{"formula": "gas-phase dissociative electron attachment e⁻ + ZrCl3(OEt) → ZrCl2(OEt)⁻ + Cl", "xc": "r²SCAN-D4//ωB97X-D3(BJ)", "remark": "not checked against measurements", "thermodynamic threshold (T = 0 K) [eV]": 4.30}
{"formula": "bare AlN(10-10)", "case": "reaction Al(CH3)3(g) → Al(CH3)2* + CH3* (dissociative adsorption; Al(CH3)2 goes to the N atom and CH3 to the Al atom) at two bonded surface atoms (bare Al and bare N), 1.23 nm² cell", "xc": "transition-state theory on rev-vdW-DF2//r²SCAN+rVV10", "remark": "r2SCAN+rVV10 missed its lab check on barriers", "log10 of the rate constant in s⁻¹ from the adsorbed state at 1100 °C": 12.1, "log10 of the rate constant in s⁻¹ from the adsorbed state at 1350 °C": 12.1, "log10 of the rate constant in s⁻¹ from the adsorbed state at 1600 °C": 12.1}
{"formula": "diffusion of the Si vacancy along the Σ3 (111)[1-10] symmetric tilt grain boundary in fluorite NiSi2", "xc": "GGA-PBEsol", "remark": "not checked against measurements", "defect segregation energy, E_seg, from the NiSi2 bulk to the boundary (negative for attraction) [eV]": 0.85}
{"formula": "free-standing (011) slab of polar orthorhombic (Pca21) HfO2 with 8 cation layers", "case": "polar axis c, with 1 HCl taken up on each face per 37 Å² cell", "xc": "one-shot HSE06 on r²SCAN+rVV10 orbitals and geometries", "remark": "not checked against measurements; includes the effect of the field from its faces' net charge; it may have no barrier to the lower form; only metastable", "slab energy in excess of the bulk crystal and free HCl at 0 K, divided by the total area of both surfaces [J m-2]": 0.746, "relative energy (references: bulk monoclinic P21/c and free HCl, 0 K) [meV per cation]": 288.0}
{"formula": "In at the Σ5 (210)[001] symmetric tilt grain boundary in fcc Cu", "case": "substituting for Cu 1.1 Å from the boundary plane, one solute atom per 0.86 nm²", "xc": "r²SCAN", "remark": "this method missed its lab check", "solute segregation energy, referenced to a substitutional site in bulk Cu (negative values favour segregation) [eV]": -0.23}
{"formula": "CuCl adsorbed on the Al-terminated θ-CuAl2(001) surface", "xc": "RPBE//rev-vdW-DF2", "remark": "the same calculation in rev-vdW-DF2 missed its lab check; some starts fell apart, so it may be short-lived", "Ead (negative = bound) [eV]": -2.73, "E_f [reference phases: Cu(s), HCl(g), H2(g)] [eV]": -1.10}
{"formula": "monoclinic (P21/c) HfO2 with Pb on 9.38% of the cation sites and compensating vacancies on 4.69% of the O sites", "case": "stress-free, one quasi-random Hf29Pb3O61 cell", "xc": "HSE", "⟨ε^S⟩, static relative permittivity": 19.1, "smallest principal static relative permittivity, strain-clamped": 16.8, "intermediate principal static dielectric constant (strain-clamped)": 19.9, "largest principal static dielectric constant at fixed strain": 20.6}
{"formula": "ZnTe", "sg": "F-43m", "case": "(111) coherent twin boundary, a rotation twin, with 2×10²⁰ free electrons per cm³", "xc": "LDA on r²SCAN geometries", "remark": "not checked against measurements", "fault energy per unit area [mJ/m²]": 12.2}
{"formula": "reaction Sc(MeCp)* + H* → Sc* + MeCpH* on Al/Sc-terminated Al3Sc(111)", "case": "MeCpH: 1-methylcyclopentadiene", "xc": "r²SCAN+rVV10//rev-vdW-DF2", "remark": "this method puts whole depositions too far uphill", "reaction energy for separately adsorbed reactants and products [eV]": 2.34}
{"formula": "amorphous Si3N4 with 4.3 NH2 and 4.3 NH per nm²", "case": "tetrakis(tert-butoxo)hafnium adsorbed on a full inhibitor layer of butanal (bound by butanal → C4H8O*; 0.9 per nm²), 1.16 nm² cell, gas at 10 Pa", "xc": "transition-state theory on r²SCAN+rVV10", "remark": "not checked against measurements; crowded by its periodic images; one patch of a glass that a learned potential made; the slab has a lower form; with estimated vibrations", "log10(equilibrium coverage) of the molecularly adsorbed species at 250 °C, as a fraction of sites and with reactions neglected": -4.2}
{"formula": "B-Ta2O5", "case": "Ag_i defect", "xc": "HSE", "remark": "a lower state may be missing; less sure for a partly filled d or f shell; a charge may not be stable; an unsure finite-size correction; the carriers may be the host's own; the host's gap is unsure; this method missed its lab check", "E(5+/4+) - E_VBM [eV]": 0.27, "E_CBM - E(5+/4+) [eV]": 4.49}
{"formula": "amorphous oxide with a metal composition of In:Ga:Zn = 1:3:6", "case": "Ga atom (bonded to 4 O; 3.85 Å from the defect) at an O vacancy holding two H (charge +2; as one H on metal and a hydroxyl; the missing O was bonded to 1 Ga and 3 Zn; nearest metals Ga at 1.8 Å, Zn at 2.1 Å, Zn at 2.3 Å, Zn at 2.8 Å and Zn at 3.3 Å)", "xc": "r²SCAN", "remark": "such values missed their lab check; a learned potential made the glass; the structure isn't a minimum in HSE06", "⁷¹Ga C_Q [MHz]": 16.7, "asymmetry parameter η of the electric field gradient tensor": 0.28}
{"formula": "α-cristobalite SiO2(101) with 4.9 single silanols per nm²", "case": "O atom (in Cl3H2HfO3Sn; bonded to H and Sn; accepting an H bond from O) of the adsorbed product of the step Sn-O-H* + HfCl4 → Sn-O-HfCl3* + HCl (earlier: SnCl4 binds at O-H and loses Cl as HCl, then H2O replaces the grafted group's Cl with OH, releasing HCl (three times)), coverage 0.61 per nm²", "xc": "r²SCAN+rVV10", "remark": "the product may have lower forms", "O–H bond length [Å]": 0.96, "O–Sn bond length [Å]": 1.95, "H···acceptor distance of the hydrogen bond accepted from O [Å]": 1.90, "vertical offset Δz from the highest non-H atom of the pre-adsorption surface [Å]": 1.6}
{"formula": "L21 InZrCu2", "case": "r2SCAN structure", "xc": "r²SCAN + Boltzmann transport with a constant relaxation time", "remark": "this method missed its lab check on Hall coefficients for a constant mean free path", "ordinary low-field Hall coefficient RH at 295 K (negative for electrons) [×10⁻¹⁰ m³/C]": -2.42}
{"formula": "bare NiAl(110) surface", "case": "O atom (bonded to Mo, and to Al of the surface; one of 2 alike) of intact adsorbed MoO2Cl2, coverage 1.08 per nm²", "xc": "r²SCAN on r²SCAN+rVV10 geometries", "ground-state partial charge on O from Bader analysis [e]": -1.18, "q_Bader(O) with the core hole (hole charge included) [e]": -0.79, "extra electrons in the adsorbate's Bader volumes with the core hole relative to the ground state (overestimate of charge transfer)": 0.77}
{"formula": "amorphous TiO2 surface bearing 4.1 OH groups per nm²", "case": "HfCl4 adsorbed on a full inhibitor layer of bis(dimethylamino)dimethylsilane (bound by SiMe2(NMe2)2 + H* → SiC4H12N* + C2H7N; 2.0 per nm²), less one molecule per cell,, 1.46 nm² cell, gas at 10 Pa", "xc": "transition-state theory on r²SCAN+rVV10", "remark": "not checked against measurements; one patch of a glass that a learned potential made; with estimated vibrations", "log10(equilibrium coverage) of the molecularly adsorbed species at 250 °C, as a fraction of sites and with reactions neglected": 0.0}
{"formula": "4H-SiC", "sg": "P63mc", "case": "Ge on Si's site next to a vacancy of C, 4H polytype, charge +2, on the C site with 4 Si at 1.89 Å and the Si site with 4 C at 1.89 to 1.90 Å, atom: C with 3 Si at 1.87 to 1.91 Å and 1 Ge at 1.95 Å, 2.0 Å from the defect", "xc": "PBEsol ΔSCF on r²SCAN geometries", "remark": "such values missed their lab check", "C 1s XPS chemical shift vs. the equivalent site in the defect-free crystal [eV]": 0.85, "ΔEB(C 1s) relative to the perfect-crystal C site average [eV]": 0.87}
{"formula": "a 6-atom Ni cluster on bare tetragonal W2N(001), of the β-Mo2N type", "case": "unreacted with the surface", "xc": "r²SCAN+rVV10", "remark": "this method missed its lab check; rests on an intact structure that is metastable against reacting with the surface; the slab's magnetism may be an artefact; the surface is metastable, as it has a lower form; the flat form isn't level", "energy of the heaped or upright form less the flat-lying form [eV]": 2.19}
{"formula": "CuHfSiAs", "sg": "P4/nmm", "case": "r2SCAN structure", "xc": "HSE06 + Boltzmann transport with a constant mean free path", "remark": "the same calculation in r2SCAN missed its lab check; a component's sign depends on the scattering that is assumed; so anisotropic that a polycrystal's value can lie far from the mean", "ordinary Hall coefficient for B ∥ a and ωcτ ≪ 1 at 295 K (RH < 0 for electrons) [×10⁻¹⁰ m³/C]": -10.4, "low-field ordinary RH (295 K, H ∥ c) [×10⁻¹⁰ m³/C]": 0.174, "directionally averaged low-field Hall coefficient R0 at T = 295 K [×10⁻¹⁰ m³/C]": -6.90}
{"formula": "gas-phase reaction e + InHBr → InH + Br⁺ + 2e", "xc": "ωB97M-V//ωB97X-D3(BJ)", "remark": "not checked against measurements", "thermodynamic threshold (T = 0 K) [eV]": 13.85}
{"formula": "cyclo[C(CHC)CHCCHCHCH]* + * → cyclo[C(CHC)CCCHCHCH]* + H* over Ru(0001)", "xc": "harmonic transition-state theory on r²SCAN+rVV10//rev-vdW-DF2", "remark": "the same calculation in rev-vdW-DF2 missed its lab check on barriers", "lg(k_fwd/s⁻¹) at 200 °C": 4.7, "lg(k_fwd/s⁻¹) at 300 °C": 6.3, "lg(k_fwd/s⁻¹) at 400 °C": 7.4, "300 °C reverse rate constant per site at unit coverages, log10(k/s⁻¹)": 7.0}
{"formula": "corundum (Al2O3)", "case": "Zn_Al defect, charge 0, spin 1/2, about C1 symmetry, nucleus: O with 3 Al at 1.89 to 1.99 Å and 1 Zn at 2.08 Å, with the most spin", "xc": "DD-PBE0 on HSE06 geometries", "isotropic hyperfine interaction with the oxygen-17 nucleus [MHz]": -46.5, "¹⁷O axial hyperfine parameter b with A∥ = a + 2b [MHz]": -66.2, "¹⁷O CQ [MHz]": -7.32, "∫(ρ↑ − ρ↓) dV over the atom's Voronoi cell [electrons]": 0.401}
{"formula": "wurtzite AlN co-doped with Li (8.33% of cation sites) and Si (16.7% of cation sites)", "case": "stress-free, one quasi-random Al36Si8Li4N48 cell", "xc": "r²SCAN+rVV10", "remark": "not checked against measurements", "a-axis length [Å]": 3.082, "c-axis lattice constant [Å]": 4.947}
{"formula": "α-TeO2", "case": "Sb_Te defect", "xc": "r²SCAN", "Bader charge of the Sb atom in charge state +1 [e]": 2.94, "Bader charge of the Sb atom in charge state -1 [e]": 2.05}